orthorhombic Ge3Ni5Y (Pnma); DFT (r2SCAN); number of electrons in occupied 4p states per Ge atom: 3.1; band center ε_4p − EF of occupied Ge states: -4.02 eV
orthorhombic BaGeHgSe4 (Ama2); r2SCAN+rVV10; number of electrons in occupied 5p states per Ba atom: 6.0; normalized first moment of the occupied Ba 5p projected density of states about the VBM: -12.33 eV; number of electrons in occupied 5d states per Hg atom: 10; normalized first moment of the occupied Hg 5d projected density of states about the VBM: -6.28 eV; number of electrons in occupied 4s states per Ge atom: 1.3; normalized first moment of the occupied Ge 4s projected density of states about the VBM: -9.48 eV
rhombohedral S8TiTl3Y3 (R-3m); r2SCAN+rVV10; number of electrons in occupied 3p states per S atom: 4.7; normalized first moment of the occupied S 3p projected density of states about the VBM: -2.69 eV
triclinic C18H11BrN3O4Re (P-1); r2SCAN+rVV10; number of electrons in occupied 2p states per N atom: 3.5; normalized first moment of the occupied N 2p projected density of states about the VBM: -4.65 eV; number of electrons in occupied 1s states per H atom: 0.6; normalized first moment of the occupied H 1s projected density of states about the VBM: -6.20 eV; number of electrons in occupied 4p states per Br atom: 5.5; normalized first moment of the occupied Br 4p projected density of states about the VBM: -1.58 eV
LiPu2Cl8 (C2/m); r2SCAN+rVV10; number of electrons in occupied 6d states per Pu atom: 2.0; number of electrons in occupied 5f states per Pu atom: 5.0; band center ε_5f − EF of occupied Pu states: -1.70 eV; number of electrons in occupied 3p states per Cl atom: 5.3; band center ε_3p − EF of occupied Cl states: -3.04 eV
tetragonal NbRuSi2Y2 (P-4m2); DFT (r2SCAN); number of electrons in occupied 3p states per Si atom: 3.0; band center ε_3p − EF of occupied Si states: -2.90 eV
6H-perovskite Ba3MgO9Sb2; DFT (r2SCAN); number of electrons in occupied 2p states per O atom: 5.2; normalized first moment of the occupied O 2p projected density of states about the VBM: -1.81 eV
tetragonal Bi2InPd9 (P4/mmm); DFT (r2SCAN); number of electrons in occupied 4d states per Pd atom: 9.3; band center ε_4d − EF of occupied Pd states: -2.89 eV; number of electrons in occupied 5s states per In atom: 1.2; band center ε_5s − EF of occupied In states: -6.06 eV; number of electrons in occupied 5p states per In atom: 1.9; band center ε_5p − EF of occupied In states: -3.97 eV
rhombohedral Br8CaMg3 (R-3m); r2SCAN+rVV10; number of electrons in occupied 4p states per Br atom: 5.7; normalized first moment of the occupied Br 4p projected density of states about the VBM: -1.45 eV
BaMgZnAl2 (Imm2); DFT (r2SCAN); number of electrons in occupied 5p states per Ba atom: 6.0; band center ε_5p − EF of occupied Ba states: -13.39 eV; number of electrons in occupied 3d states per Zn atom: 10; band center ε_3d − EF of occupied Zn states: -7.26 eV; number of electrons in occupied 3p states per Al atom: 3.0; band center ε_3p − EF of occupied Al states: -2.07 eV
monoclinic I6PbPt (C2/m); r2SCAN+rVV10; number of electrons in occupied 6s states per Pb atom: 2.0; normalized first moment of the occupied Pb 6s projected density of states about the VBM: -7.24 eV; number of electrons in occupied 6p states per Pb atom: 1.6; number of electrons in occupied 5d states per Pt atom: 8.5; normalized first moment of the occupied Pt 5d projected density of states about the VBM: -3.72 eV; number of electrons in occupied 5p states per I atom: 5.1
orthorhombic CsHgSe3Y (Cmcm); r2SCAN+rVV10; number of electrons in occupied 5p states per Cs atom: 6.0; normalized first moment of the occupied Cs 5p projected density of states about the VBM: -8.12 eV; number of electrons in occupied 4d states per Y atom: 1.8; number of electrons in occupied 5d states per Hg atom: 9.9; normalized first moment of the occupied Hg 5d projected density of states about the VBM: -6.71 eV; number of electrons in occupied 4p states per Se atom: 4.9
orthorhombic GaMn2Zn6 (Fmmm); DFT (r2SCAN); number of electrons in occupied 3d states per Mn atom: 5.8; band center ε_3d − EF of occupied Mn states: -2.70 eV; number of electrons in occupied 3d states per Zn atom: 10; band center ε_3d − EF of occupied Zn states: -7.80 eV; number of electrons in occupied 4s states per Ga atom: 1.5; band center ε_4s − EF of occupied Ga states: -7.08 eV
tetragonal Li2S2 (P42/mnm); DFT (r2SCAN); number of electrons in occupied 3p states per S atom: 4.8; normalized first moment of the occupied S 3p projected density of states about the VBM: -2.57 eV
rhombohedral AlLa2MgO6 (R-3); DFT (r2SCAN); number of electrons in occupied 5d states per La atom: 1.2; band center ε_5d − EF of occupied La states: -2.36 eV; number of electrons in occupied 4f states per La atom: 0.2; band center ε_4f − EF of occupied La states: -1.48 eV; number of electrons in occupied 3p states per Al atom: 0.6; band center ε_3p − EF of occupied Al states: -3.30 eV
orthorhombic Cl3F2K2Sb (P212121); DFT (r2SCAN); number of electrons in occupied 3p states per K atom: 6.0; normalized first moment of the occupied K 3p projected density of states about the VBM: -11.72 eV; number of electrons in occupied 5s states per Sb atom: 1.7; normalized first moment of the occupied Sb 5s projected density of states about the VBM: -6.21 eV; number of electrons in occupied 5p states per Sb atom: 1.4; normalized first moment of the occupied Sb 5p projected density of states about the VBM: -3.67 eV
tetragonal CoSc2 (I4/mmm); DFT (r2SCAN); number of electrons in occupied 3d states per Sc atom: 1.9; band center ε_3d − EF of occupied Sc states: -1.59 eV; number of electrons in occupied 3d states per Co atom: 7.8; band center ε_3d − EF of occupied Co states: -2.18 eV
tetragonal CaLaPd2 (P4/mmm); DFT (r2SCAN); number of electrons in occupied 5d states per La atom: 2.2; band center ε_5d − EF of occupied La states: -2.45 eV; number of electrons in occupied 4f states per La atom: 0.2; band center ε_4f − EF of occupied La states: -2.40 eV; number of electrons in occupied 4d states per Pd atom: 9.4; band center ε_4d − EF of occupied Pd states: -3.10 eV
hexagonal CGaMoV (P63mc); DFT (r2SCAN); number of electrons in occupied 3d states per V atom: 3.9; band center ε_3d − EF of occupied V states: -2.75 eV; number of electrons in occupied 4d states per Mo atom: 5.2; band center ε_4d − EF of occupied Mo states: -3.57 eV; number of electrons in occupied 4s states per Ga atom: 1.1; band center ε_4s − EF of occupied Ga states: -6.86 eV
monoclinic BiSeSn (Cm); r2SCAN+rVV10; number of electrons in occupied 6s states per Bi atom: 1.8; band center ε_6s − EF of occupied Bi states: -11.00 eV; number of electrons in occupied 6p states per Bi atom: 3.0; band center ε_6p − EF of occupied Bi states: -2.85 eV; number of electrons in occupied 5s states per Sn atom: 1.8; band center ε_5s − EF of occupied Sn states: -6.50 eV
tetragonal BaRhSn5 (P4/mmm); DFT (r2SCAN); number of electrons in occupied 5p states per Ba atom: 5.9; band center ε_5p − EF of occupied Ba states: -13.70 eV; number of electrons in occupied 4d states per Rh atom: 8.5; band center ε_4d − EF of occupied Rh states: -2.70 eV; number of electrons in occupied 5s states per Sn atom: 1.6; band center ε_5s − EF of occupied Sn states: -7.08 eV
triclinic Bi2Br2Cd3 (P-1); r2SCAN+rVV10; number of electrons in occupied 4d states per Cd atom: 10; normalized first moment of the occupied Cd 4d projected density of states about the VBM: -8.96 eV; number of electrons in occupied 6s states per Bi atom: 1.9; normalized first moment of the occupied Bi 6s projected density of states about the VBM: -10.63 eV; number of electrons in occupied 6p states per Bi atom: 3.8; normalized first moment of the occupied Bi 6p projected density of states about the VBM: -2.05 eV
Na2LiNpS4 (P2/m); DFT (r2SCAN); number of electrons in occupied 6d states per Np atom: 2.6; number of electrons in occupied 5f states per Np atom: 3.9; normalized first moment of the occupied Np 5f projected density of states about the VBM: -1.08 eV; number of electrons in occupied 3p states per S atom: 4.7; normalized first moment of the occupied S 3p projected density of states about the VBM: -1.89 eV
trigonal BiNi2Se3 (P-3m1); DFT (r2SCAN); number of electrons in occupied 6s states per Bi atom: 1.9; band center ε_6s − EF of occupied Bi states: -11.17 eV; number of electrons in occupied 6p states per Bi atom: 2.8; band center ε_6p − EF of occupied Bi states: -3.52 eV; number of electrons in occupied 3d states per Ni atom: 8.7; band center ε_3d − EF of occupied Ni states: -2.49 eV
Sc4RuBi (C2/c); DFT (r2SCAN); number of electrons in occupied 6p states per Bi atom: 4.1; band center ε_6p − EF of occupied Bi states: -3.14 eV
monoclinic MnUF6·3H2O (C2/c); r2SCAN+U; number of electrons in occupied 3d states per Mn atom: 5.1; normalized first moment of the occupied Mn 3d projected density of states about the VBM: -2.19 eV; number of electrons in occupied 6d states per U atom: 1.1; normalized first moment of the occupied U 6d projected density of states about the VBM: -5.63 eV; number of electrons in occupied 5f states per U atom: 2.5; normalized first moment of the occupied U 5f projected density of states about the VBM: -1.02 eV
Au(AsF6)F (Imma); DFT (r2SCAN); number of electrons in occupied 5d states per Au atom: 9.2; normalized first moment of the occupied Au 5d projected density of states about the VBM: -1.84 eV; number of electrons in occupied 4s states per As atom: 0.6; normalized first moment of the occupied As 4s projected density of states about the VBM: -10.17 eV; number of electrons in occupied 4p states per As atom: 0.9; normalized first moment of the occupied As 4p projected density of states about the VBM: -6.40 eV
Ca2Ir3PdAs4 (P-4m2); DFT (r2SCAN); number of electrons in occupied 4p states per As atom: 3.7; band center ε_4p − EF of occupied As states: -4.61 eV
CCdTi2 MAX phase; DFT (r2SCAN); number of electrons in occupied 3d states per Ti atom: 2.9; band center ε_3d − EF of occupied Ti states: -2.03 eV; number of electrons in occupied 4d states per Cd atom: 9.9; band center ε_4d − EF of occupied Cd states: -8.74 eV; number of electrons in occupied 2p states per C atom: 3.4; band center ε_2p − EF of occupied C states: -3.46 eV
orthorhombic SbSn3 (C222); r2SCAN+rVV10; number of electrons in occupied 5p states per Sb atom: 3.2; band center ε_5p − EF of occupied Sb states: -3.18 eV
monoclinic AlCl3NS (P21/c); r2SCAN+rVV10; number of electrons in occupied 3p states per Cl atom: 5.5; normalized first moment of the occupied Cl 3p projected density of states about the VBM: -1.30 eV
NbW5Mo6 (Immm); DFT (r2SCAN); number of electrons in occupied 4d states per Nb atom: 4.2; band center ε_4d − EF of occupied Nb states: -2.70 eV; number of electrons in occupied 5d states per W atom: 4.8; band center ε_5d − EF of occupied W states: -3.00 eV; number of electrons in occupied 4d states per Mo atom: 5.2; band center ε_4d − EF of occupied Mo states: -2.89 eV